Simulation summary

| compound | space group | system | theory | remark | result |
|---|---|---|---|---|---|
| amorphous In-Ga-Zn oxide (In:Ga:Zn = 2:1:3) | - | O atom (of a hydroxyl; neighbours Zn at 2.01 Å (which has 4 O), Zn at 2.02 Å (4 O), Zn at 2.04 Å (4 O); H at 0.979 Å; 0.98 Å from the defect) at interstitial H (charge +1; as a hydroxyl; nearest metals Zn at 2.5 Å, Zn at 2.5 Å, In at 2.7 Å, Zn at 2.7 Å and In at 3.0 Å), 1 eV broadening, energy scale calibrated to ZnO's measured peak | r2SCAN with a full core hole | such values missed their lab check; a learned potential made the glass | photon energy at which the O K-edge absorption cross section first reaches 0.25 Mb 534.15 eV; normalized first moment of the O K-edge XAS spectrum over 528–548 eV 539.40 eV; O K-edge XAS peak position (1st of 2 peaks) 536.9 eV; hν at the 2nd of 2 O K-edge absorption maxima 538.7 eV |
| cubic diamond (carbon) | - | Ir substitutional, charge 0, spin 1/2, about C3v symmetry, nucleus: Ir with 12 C at 1.84 to 2.58 Å, part of the defect and with the most spin | PBEsol on HSE06 geometries | transition-metal guests' couplings missed their lab check; much of the isotropic part may be the PAW potential's error; the PAW potential made test molecules' isotropic parts too large; the orbital term is left out, and may be large; the isotropic part lacks core polarization | ¹⁹³Ir isotropic hyperfine parameter a 20.6 MHz |
| elementary step Al(CH3)2Cl* → Al(CH3)2* + Cl* on Al3Ti(110) (Al termination) with CH3 pre-adsorbed at 8.6 per nm² | - | simulation cell of 1.4 nm² in the surface plane | optB88-vdW//rev-vdW-DF2 | the same calculation in rev-vdW-DF2 missed its lab check on clean surfaces' barriers; the layer has a lower arrangement that the search missed; the saddle has no imaginary mode on a rigid slab; the surface itself rearranges; the layer rearranges into a lower form than its reference; the layer is metastable; a reactant or product has no intact minimum | transition-state energy referenced to the vapor-phase reactant 2.75 eV |
| monoclinic hafnium oxide | P2_1/c, no. 14 | La-for-Hf substitution, charge +2, spin 3/2, about C1 symmetry, nucleus: O with 1 O at 2.09 Å and 4 Hf at 2.20 to 2.45 Å, 8.04 Å from the atom with the most spin | DFT-HSE06 | a lower, rearranged state exists | isotropic ¹⁷O hyperfine constant A_iso -25.0 MHz; uniaxial hyperfine constant b of the oxygen-17 nucleus (A∥ = a + 2b) -24.6 MHz; ¹⁷O quadrupolar coupling constant C_Q -7.26 MHz; η 0.05; site spin magnetisation (Voronoi-cell integration) 0.454 electrons; s-orbital spin population in the atom's PAW sphere 0.012 electrons |
| (10-10) face of beta-Si3N4 carrying 4.5 NH2 sites and 4.5 NH sites per nm² | - | band of the Si-N stretch of NH2 bonded to Hf and Si (mixed with the wag of NH2 bonded to Si; 2 modes per cell) at the reacting site after the step N-H* + Hf(NMe2)4 → N-Hf(NMe2)3* + HNMe2, lateral cell size 1.3 nm² | rev-vdW-DF2 | the product may have lower forms | mean internuclear distance r of the bonds taking part in the stretch 1.786 Å |
| decomposition of adsorbed SiH3CH2CHCH2 to adsorbed CH2CHCH2 and adsorbed SiH3 on Co/Si-terminated CoSi2(110) | - | - | optB88-vdW//rev-vdW-DF2 | not checked against measurements | ΔE_rxn (species adsorbed separately) -0.31 eV |
| 2H-MoSe2 (P63/mmc) substitutionally doped with tin to 6.7×10²⁰ cm⁻³ (4.17% of the molybdenum sites) | - | layered crystal in bulk form, neutral dopant superlattice, r2SCAN+rVV10 cell parameters of the undoped host, SOC excluded | r2SCAN on r2SCAN+rVV10 geometries | not checked against measurements | calculated average position of the spin-minority impurity-derived gap band with respect to the valence band top 0.29 eV; calculated lower edge of the spin-down (minority) in-gap impurity band relative to E_V -0.01 eV; calculated energy from the top of the valence band to the top of the minority-spin impurity band within the bandgap 0.45 eV; occupation of the minority-spin impurity band in the band gap 33 %; Sn-projected weight of the in-gap impurity band (minority spin) 2 %; contribution from the neighbours of Sn to the impurity band in the band gap (minority spin) 7 % |
| reaction MoCl4* + SiH3* → MoCl3* + SiH3Cl* on the Si-terminated Mo5Si3(110) surface | - | - | rev-vdW-DF2 | this method puts whole depositions too far uphill; a bond is so stretched that an adsorbate may be little more than its pieces | ΔE_rxn (species adsorbed separately) -0.49 eV |
| reaction AlH3(N(CH3)3)* → AlH2(N(CH3)3)* + H* on Al-terminated γ-TiAl(110) precovered with 6.6 I per nm² | - | simulation cell of 1.37 nm² in the surface plane | rev-vdW-DF2 | this method missed its lab check on clean surfaces' barriers; the surface itself rearranges; the layer rearranges into a higher form than its reference, and a lower one may exist; may include a further rebuilding of the surface; no saddle was found on the path; it binds differently on the clean surface | change in energy of the proposed path's highest point on going from the clean to the covered surface, both measured from the gas 0.72 eV |
| bare Co(0001) slab | - | surface Co atom (bonded to 9 Co, and to O of the adsorbate; 0.1 Å above the adsorbate-free surface's top heavy atom) beside reacted WOCl4 (split into Cl3OW (on Co) and Cl (on Co)), adsorbed at an areal density of 1.19/nm² | r2SCAN on r2SCAN+rVV10 geometries | other products may be lower | net Bader charge of the cobalt atom in the ground state 0.16 e; Bader charge on core-ionised Co, counting the hole's positive charge 0.04 e; ground-state spin moment on the cobalt atom 1.83 Bohr magnetons; site-resolved Co spin moment after core-hole creation 0.51 Bohr magnetons |
| gas-phase oxidative addition Rh(EtCp) + HI → RhH(EtCp)I | - | - | ωB97M-V//ωB97X-D3(BJ) | this method missed its lab check on transition metals' reaction enthalpies | ΔH of reaction at 298 K -224.3 kJ/mol; molar Gibbs energy change on reaction at 100 °C and a pressure of 1 bar -162.8 kJ/mol; molar Gibbs energy change on reaction at 200 °C and a pressure of 1 bar -145.7 kJ/mol; molar Gibbs energy change on reaction at 300 °C and a pressure of 1 bar -128.7 kJ/mol; molar Gibbs energy change on reaction at 400 °C and a pressure of 1 bar -111.6 kJ/mol |
| N_O defect near the interface of SiO2 with the polar faces of GaN | - | 1.2 Å into the amorphous SiO2 from interface 2, the N face, (000-1), of GaN against SiO2, at a site bonded to 2 Si, Fermi level at the VBM of GaN, against N2 molecules and O2 molecules | DFT-r2SCAN | one site in one model; includes a wider rearrangement of the stack; not converged with the cell's size; not checked against measurements | formation energy, charge state +2 2.33 eV; formation energy, charge state +1 2.34 eV |
| bare MgO(100) | - | reaction Mg* + 2 iPrOH(g) → Mg vacancy holding 2 H + Mg(OiPr)2(g) at a top Mg atom (originally bonded to 5 O), 1.41 nm² cell | RPBE//r2SCAN+rVV10 | r2SCAN+rVV10 missed its lab check on which materials etch | net reaction energy per atom removed 2.59 eV |
| Al–N bond cleavage in AlCl2(H2O)-NHAl(OH)2(H2O) (a cluster model of AlN) by HCl in aqueous solution | - | route starting with metal binding of the new group, in 1 M pre-associated etchant with 3 extra explicit solvent waters | ωB97M-V/SMD//B3LYP-D4 | this method missed its lab check; a structure keeps a stray imaginary mode; includes the metal's uptake of water; the metal may hold too few waters; forms with a further bridge, which can be much lower, were left out | electronic energy of the reactant complex relative to the isolated reactants -120.9 kJ/mol |
| sinoite (disilicon dinitride oxide) | - | B-for-Si substitution next to a N-on-O antisite, charge 0, spin 1, about C1 symmetry, nucleus: Si with 4 N at 1.70 to 1.80 Å, 1.8 Å from the atom with the most spin | r2SCAN on HSE06 geometries | the isotropic part lacks core polarization | isotropic ²⁹Si hyperfine parameter A_iso 23.3 MHz; silicon-29 dipolar hyperfine coupling constant (A∥ − A_iso)/2 -0.34 MHz |
| gaseous MoF4Cl | - | name: chlorotetrafluoromolybdenum | binary-encounter-Bethe (BEB) theory on G0W0 levels//ωB97X-D3(BJ) | not checked against measurements | peak total electron-impact ionisation cross-section 11.8 Å²; E(σ_max) for electron-impact ionization 102 eV |
| layered hexagonal (held flat) AlN with Zn on 8.33% of the cation sites and Ti on 8.33% of the cation sites | - | clamped to the wurtzite phase's (0001) plane at -1% biaxial strain, one quasi-random Al40Zn4Ti4N48 cell | DFT (LDA) | not checked against measurements | lattice constant a 3.088 Å; lattice constant c 4.464 Å |
| α-quartz SiO2 | P3221 | C on Si's site next to interstitial H, net spin 1 μB at charge 0 and 0 μB at charge -1, in a metastable form at charge -1 | DD-r2SCAN | it has rearranged away from the named sites; one charge is never the lowest (negative U); such values missed their lab check | spectral width of the emission at T = 0 K (h⁺ capture, initial q = -1) 0.79 eV |
| amorphous In-Ga-Zn oxide (In:Ga:Zn = 2:1:2) | - | 11 O atoms (those within 4 Å of the defect) at an O vacancy holding one H (charge +1; as H on metal; the missing O was bonded to 3 In and 1 Zn; nearest metals In at 1.8 Å, Zn at 2.0 Å, In at 2.2 Å, Ga at 3.5 Å and Zn at 3.7 Å) | DFT-r2SCAN | not checked against measurements; a learned potential made the glass; includes a lasting rearrangement of the glass; without the cell's charged background, about 0.2 eV higher per unit of positive charge | mean initial-state ΔE_B(O 1s) relative to the same atoms with no defect 0.10 eV |
| amorphous indium gallium zinc oxide with an atomic ratio of In:Ga:Zn = 1:3:2 | - | Ga atom (bonded to 5 O; 1.99 Å from the defect) at an O vacancy with one H 3.9 Å away (charge -1; as H on metal; the missing O was bonded to 1 Ga and 3 Zn; the metals nearest to the vacant site are Ga at 1.6 Å, Zn at 1.6 Å, Ga at 2.0 Å, Ga at 3.2 Å and Ga at 3.3 Å) | DFT-r2SCAN | such values missed their lab check; a learned potential made the glass; it may ionize in a larger cell; metals trap two of the electrons, and in HSE06 such forms are almost never as stable as charge +1 | ⁷¹Ga quadrupolar coupling constant C_Q -15.5 MHz; quadrupole asymmetry parameter η 0.84 |
| 4H-silicon carbide | - | As-for-Si substitution next to a Ga-for-Si substitution, 4H polytype, charge 0, on the Si site with 4 C at 1.88 to 1.89 Å and the Si site with 4 C at 1.89 to 1.90 Å, atom: Ga with 4 C at 1.99 to 2.01 Å, part of the defect | r2SCAN ΔSCF | such values missed their lab check, which had only other elements | Ga 2p core-level binding energy shift relative to substitutional Ga on the Si site in charge state -1 0.44 eV; initial-state term of ΔE_B(Ga 2p) (reference: Ga on the Si site, defect charge -1) 0.44 eV; final-state relaxation contribution to the Ga 2p BE shift (reference: Ga on the Si sublattice at charge -1) 0.00 eV |
| Si(100)-(2×1) with two H atoms per dimer, one at each end | - | surface Si atom (bonded to 3 Si, and to V of the adsorbate; 0.1 Å above the adsorbate-free surface's top heavy atom) beside the adsorbed product of the step Si-H* + V(NMe2)4 → Si-V(NMe2)3* + HNMe2, adsorbed at an areal density of 0.85/nm² | r2SCAN ΔSCF on r2SCAN+rVV10 geometries | its lab check passed, but had no case like this; the product may have lower forms | Si 2p3/2 core-level binding energy (CLBE, from the surface's pre-adsorption vacuum level, aligned to one measured peak) 103.47 eV; Si 2p3/2 core-level shift with respect to the substrate line -0.38 eV; Si 2p3/2 XPS shift due to initial-state effects, measured from the substrate's own peak -0.40 eV; screening component of the substrate-referenced silicon 2p3/2 binding-energy shift 0.02 eV |
| RhH(CO)4* → Rh(CO)4* + H* on Rh(111) precovered with 7.9 CO/nm² | - | simulation cell of 1.01 nm² in the surface plane | harmonic transition-state theory on optB88-vdW//rev-vdW-DF2 | the same calculation in rev-vdW-DF2 missed its lab check on clean surfaces' barriers; a bond is so stretched that an adsorbate may be little more than its pieces; a ligand is bound by another atom than usual; a pose with a barely broken bond is lower; an adsorbed state may be short-lived; only an estimate, as no saddle converged; may be too fast, as any rise to the separated fragments isn't counted | 200 °C forward rate constant, log10(k/s⁻¹) 13.0; 300 °C forward rate constant, log10(k/s⁻¹) 13.1; 400 °C forward rate constant, log10(k/s⁻¹) 13.1 |
| gas-phase electron-impact dissociative ionization e + FeCl(CO)3 → FeCl(CO)2⁺ + CO + 2e | - | - | CCSD(T)//ωB97X-D3(BJ) | not checked against measurements; a large triples correction; a ground state's spin is unsure | E_th (thermochemical, 0 K) 8.67 eV |